First-principles data

Within RPBE//r2SCAN+rVV10, the reaction HfBr* + F* + SiBr4(g) → HfBr2* + SiFBr3(g) at a top Hf atom (originally bonded to 6 F) on HfF4 (amorphous) (simulation cell with a 1.39 nm² cross-section parallel to the surface) (remark: not checked against measurements; one site of one small amorphous model) is found to have a ligand-uptake reaction energy of 0.05 eV.

The reaction Mn(hfac)* + Cl* + Hhfac(g) → Mn(hfac)2* + HCl(g) at a top Mn atom (originally bonded to 5 Cl) on MnCl2(10-14) surface (simulation cell with a 1.58 nm² cross-section parallel to the surface) was studied in RPBE//r2SCAN+rVV10 (remark: not checked against measurements), where its ligand-uptake reaction energy equals 0.77 eV.

The reaction Ga(OCH3)* + CH3OH(g) → Ga(OCH3)2* + H* (on O) at a top Ga atom (originally bonded to 3 O) on unmodified β-Ga2O3(010) surface (simulation cell with a 1.37 nm² cross-section parallel to the surface) was studied in r2SCAN+rVV10 (remark: not checked against measurements; the surface is metastable, as it has a lower form), where its ligand-uptake reaction energy equals -2.78 eV.

Within rev-vdW-DF2//r2SCAN+rVV10, the reaction Al* + F* + Hhfac(g) → Al(hfac)* + HF(g) at a top Al atom (originally bonded to 3 N and 3 F) on AlN(0001), with three F for every four top Al atoms (simulation cell with a 1.33 nm² cross-section parallel to the surface) (remark: not checked against measurements; the polar slab has an unscreened field) is found to have a ligand-uptake reaction energy of -1.38 eV.

Within rev-vdW-DF2//r2SCAN+rVV10, the reaction Hf* + F* + Zn(C2H5)2(g) → Hf(C2H5)* + ZnF(C2H5)(g) at a top Hf atom (originally bonded to already come out onto the surface, 6.3 Å from its site, and has 6 F) on fluorinated monoclinic HfO2(-111), with 18.3 F per nm² (in a rebuilt form of the surface, 1.31 nm² cell) (remark: not checked against measurements; the surface has many rebuilt forms, and lower ones may exist; the surface is metastable, as it has a lower form) is found to have a ligand-uptake reaction energy of 1.06 eV.

Within ωB97M-V//r2SCAN+rVV10, the reaction Zr* + F* + Hacac(g) → Zr(acac)* + HF(g) at the added Zr atom (originally bonded to 6 F) on β-ZrF4(100) with one added ZrF4 unit (simulation cell with a 1.54 nm² cross-section parallel to the surface) (remark: not checked against measurements) is found to have a ligand-uptake reaction energy of -0.94 eV.

The reaction Zn* + THF(g) → Zn(THF)* at a top Zn atom (originally bonded to 4 F and 1 O) on fluorinated w-ZnO(10-10) (11.9 F/nm²) (simulation cell with a 1.34 nm² cross-section parallel to the surface) was studied in rev-vdW-DF2//r2SCAN+rVV10 (remark: not checked against measurements; the surface is metastable, as it has a lower form), where its ligand-uptake reaction energy equals -0.84 eV.

The reaction Co* + Cl* + CH4(g) → Co(CH3)* + HCl(g) at a top Co atom (originally bonded to 5 Cl) on CoCl2(10-14) surface (simulation cell with a 1.49 nm² cross-section parallel to the surface) was studied in r2SCAN+rVV10 (remark: not checked against measurements; another spin state is close in energy), where its ligand-uptake reaction energy equals 2.53 eV.